First-principles data

- polar orthorhombic (space group No. 29, Pca2_1) HfO2 containing W on 6.25% of cation sites and compensating cation-site vacancies on 3.12% of cation sites, fully relaxed, one Hf29W2O64 SQS, uniform switching through the tetragonal P4_2/nmc structure: r2SCAN+rVV10 (remark: the tetragonal structure is distorted) mean anion–cation relative displacement 0.575 Å, effective charge of an anion over its travel -1.93 e